Computed values

Within SCAN, NaPtInPb (F-43m, no. 216) is found to have a density of states within about 0.2 eV of the Fermi level of 0.298 states/eV per atom and a mean Fermi velocity of 9.089 10⁵ m/s.

Within DFT-r2SCAN, ZrCo6Ge6 (P6/mmm, no. 191) ((11-20) biaxial strain, ε = -1.6%) is found to have a density of states within about 0.4 eV of the Fermi level of 0.540 states/eV per atom.

cubic perovskite SrNbO3 (Pm-3m, no. 221) ((001) biaxial strain, ε∥ = +1%, ε⊥ = 0) was studied in LDA+SOC, where its theoretical band gap equals 0.00 eV.

ordered CdS0.75Se0.25 (Pmm2, no. 25) ((001) biaxial strain, ε = +1.6%) was studied in DFT-PBE, where its lattice constant a equals 4.305 Å, its lattice constant b equals 8.617 Å, its lattice constant c equals 5.852 Å, its density equals 4.779 g/cm³, its mean distance to the nearest neighbour equals 2.589 Å and its shortest distance from Cd to its first shell of neighbours equals 2.571 Å.

Within DFT-r2SCAN, Ti2CH (R-3m, no. 166) is found to have a density of states within about 0.2 eV of the Fermi level of 0.547 states/eV per atom and a mean Fermi velocity of 3.483 10⁵ m/s.

Within DFT-PBE, Sc3BSn (Pm-3m, no. 221) (uniaxial strain ∥ [111]: -1%) (remark: without LO-TO splitting) is found to have a top optical phonon of 475 cm⁻¹.

NaZn2Ta3O10 (P4/mmm, no. 123) was studied in DFT-PBE, where its energy of formation equals -2.08 eV per atom.

Within MACE-MPA-0 (machine-learned potential), HfTaMoC3 (P3m1, no. 156) is found to have a volume of 11.3 Å³ per atom.

ordered Sn0.75Si0.25C (P-43m, no. 215) ((001) biaxial strain, ε = -1.2%) was studied in DFT-HSE06, where its theoretical band gap equals 2.28 eV.

Within DFT (LDA), wurtzite cuprous chloride ((0001) biaxial strain, ε = -3%) is found to have an energy relative to the unstrained cell of 6.396 meV/atom and a mean in-plane stress, positive in tension of -1.816 GPa.

Within DFT-PBE, zinc telluride (F-43m, no. 216) ((001) biaxial strain, ε = +0.75%) is found to have an energy relative to the unstrained cell of 0.335 meV/atom and a mean in-plane stress, positive in tension of 0.459 GPa.

Within DFT-PBE, NaCl-type gadolinium phosphide is found to have a density of states within about 0.2 eV of the Fermi level of 0.114 states/eV per atom, a spin polarisation near the Fermi level of 15.27 % and a largest spin moment on one atom of 7.057 μB.